DFT results

When RuOF4 on Ru(0001) is calculated with rev-vdW-DF2, the shortest bond between an Ru atom of the adsorbate and an Ru atom of the surface is 2.46 Å, the nearest-neighbour F_ads–Ru_surf distance is 2.10 Å, the nearest-neighbour O_ads–Ru_surf distance is 2.01 Å, the longest intra-adsorbate Ru-F bond length is 2.09 Å and the adsorbate Ru–O bond length is 2.06 Å.